First-principles data

Q: What does r²SCAN give for K on Al's site in Al3Sc (space group Pm-3m) (remark: not checked against measurements)?
A: The solution energy (against bulk K and bulk Al) is 4.33 eV.

Q: What does r²SCAN give for a Ga atom (bonded to 4 O; 3.49 Å from the defect) at an O vacancy (charge +2; the missing O was bonded to 2 Ga and 1 Zn; nearest metals Zn at 2.2 Å, Ga at 2.7 Å, Ga at 3.3 Å, Ga at 3.5 Å and Zn at 3.5 Å) in amorphous oxide of Ga and Zn in the atomic ratio 2:1 (remark: such values missed their lab check; a learned potential made the glass; the sign means little, as η is near 1)?
A: The quadrupole coupling C_Q of ⁷¹Ga is 14.7 MHz and the field-gradient asymmetry η is 0.92.

Q: What does r2SCAN on r2SCAN+rVV10 geometries give for a surface O atom (bonded to 3 Mo, and to Si of the adsorbate; 0.2 Å above the adsorbate-free surface's top heavy atom) beside the adsorbed product of the step SiH3(NiPr2) → SiH3* + NiPr2* on O(2×1)/Mo(110) with threefold-hollow adsorption at θ_O = 0.5 (0.89 nm⁻² coverage) (remark: the product may have lower forms)?
A: The Bader charge of O (ground state) is -1.45 e and the Bader charge of O (with the core hole, counting its charge) is -0.93 e.

Task: estimate the RPBE on r2SCAN geometries result for zinc substituting for tantalum in Ta₂C (space group P3̄m1) (rich limits from the elemental reference phases or the onset of spontaneous vacancy formation, neglecting secondary compound phases) (remark: not checked against measurements).
Answer: solution energy (Ta-rich, Zn from bulk Zn) 2.96 eV and solution energy (C-rich, Zn from bulk Zn) 1.97 eV

Task: estimate the r²SCAN result for an O dangling bond (backed by one Si) with added F near the interface of SiO2 on Si(001) (model 3) (in the amorphous SiO₂, 5.4 Å away from interface 1) (remark: one site in one model; one charge is only metastable; a lower structure may be missing; the passivant doesn't stay bonded at the defect; the defect moves or rebonds away from this site; the same calculation in HSE06 missed its lab check).
Answer: transition level above valence band of Si (0/-1) -0.98 eV and transition level above valence band of Si (-1/-2) 1.17 eV

Task: estimate the r²SCAN result for Ni₃Sn₄ (space group C2/m) (Ni3Sn4-type structure, axes b < c < a, β = 105°, in shear on (010) along [001], other stresses relaxed).
Answer: distance between the Ni-Sn neighbours that the load stretches most (at 17.5% shear strain) 2.916 Å, distance between the Ni-Sn neighbours that the load stretches most (at 21% shear strain) 3.037 Å, distance between the Ni-Sn neighbours that the load stretches most (at 22.8% shear strain) 3.137 Å and distance between the Ni-Sn neighbours that the load stretches most (at 24.5% shear strain) 3.268 Å

Task: estimate the HSE06 on r2SCAN geometries result for a Zn atom (with a share of the trapped electrons; neighbours O at 1.93, 1.98 and 1.99 Å; nearest metal Ga at 2.47 Å; 1.51 Å from the defect) at an O vacancy (charge 0; the missing O was bonded to 1 Ga and 2 Zn; nearest metals Ga at 1.5 Å, Zn at 1.5 Å, Zn at 2.1 Å, Ga at 3.2 Å and Zn at 3.4 Å) in amorphous oxide of Ga and Zn in the atomic ratio 1:2 (remark: such values missed their lab check; a learned potential made the glass).
Answer: quadrupole coupling C_Q of ⁶⁷Zn 10.3 MHz and field-gradient asymmetry η 0.28

Q: What does RPBE give for Zr substituting for Co at the coincidence interface of Si-terminated CoSi2(111) with Ta-terminated WC-type TaN(0001) (one solute atom per 0.86 nm², matched at 7:12 surface cells, rotated by 10.9°, TaN strained by -2.2% and -2.2%) (remark: the same calculation in r2SCAN missed its lab check; an idealized interface, with no sites tried inside the TaN; the conductor would break within itself first)?
A: The Rice-Wang change in the work of separation per solute atom (negative if embrittling) (solute on the CoSi2 fracture surface) is 0.19 eV.